Simulation summary

At the r²SCAN+rVV10//rev-vdW-DF2 level, the dissociation of adsorbed MoHOCl₂ into adsorbed MoOCl₂ and H on Mo(110) (remark: this method puts whole depositions too far uphill; a pose with a barely broken bond is lower) shows a reaction energy (each species adsorbed separately) of -0.10 eV. According to rev-vdW-DF2, the surface reaction cyclo[C(CH₂CH₂)CH(O)CHCHCHCH](ads) → cyclo[C(CH₂CH)CH(O)CHCHCHCH](ads) + H(ads) on Ru(101̄1) (remark: not checked against measurements) has a reaction energy (each species adsorbed separately) of -0.36 eV.